* Pu(BF4)3 (P6_3/m): r²SCAN+U B–F nearest-neighbor distance 1.33 Å, Pu–F nearest-neighbor distance 2.43 Å
* MgZn3W4O16 (P2): r²SCAN Zn 3d orbital occupancy per atom 9.9, centre of gravity of the occupied Zn 3d states with respect to the top of the valence band -3.99 eV, W 5d orbital occupancy per atom 3.0, centre of gravity of the occupied W 5d states with respect to the top of the valence band -4.19 eV, O 2p orbital occupancy per atom 4.9, centre of gravity of the occupied O 2p states with respect to the top of the valence band -2.60 eV
* Mn2NiAl (I-4m2): r²SCAN unscreened free-carrier plasma energy ħω_p 2.49 eV, first (lowest) plasmon energy 17.69 eV, solar absorptance α_s (opaque) 46 %, luminous transmittance of a 10 nm thick film 22 %, width of the hyperbolic region 0.00 eV, average interband ε₂ between 800 and 2500 nm 31
* Rb2KU2O7 (Cmcm): r²SCAN+U average QTAIM charge of Rb 0.86 e, average QTAIM charge of K 0.85 e, average QTAIM charge of U 2.91 e, average QTAIM charge of O -1.20 e
* Ba2Ir3InSn4 (P-4m2): r²SCAN unscreened free-carrier plasma energy ħω_p 3.77 eV, minimum unscreened plasma energy over polarizations 2.43 eV, first (lowest) plasmon energy 11.77 eV, −Re(ε)/Im(ε) at a wavelength of 633 nm 0.43, solar absorptance α_s (opaque) 42 %, luminous transmittance of a 10 nm thick film 38 %
* Y3Sc3RuBi2 (P-62m): r²SCAN+rVV10 electric field gradient (EFG) V_zz at ruthenium nuclei 7.23 ×10²¹ V/m², asymmetry parameter η of the Ru EFG tensor 0.00, size of the Ru NMR quadrupolar coupling C_Q 80.4 MHz, Ru NQR frequency ν_NQR (highest line) 24.1 MHz, electric field gradient (EFG) V_zz at bismuth nuclei -11.0 ×10²¹ V/m², asymmetry parameter η of the Bi EFG tensor 0.00
* LaInAl (Immm): r²SCAN In 5p orbital occupancy per atom 2.3, centre of gravity of the occupied In 5p states with respect to the Fermi energy -2.00 eV, Al 3p orbital occupancy per atom 2.2, centre of gravity of the occupied Al 3p states with respect to the Fermi energy -2.07 eV
* C12H19N3O5 (C2): r²SCAN+rVV10 E_form -0.35 eV atom⁻¹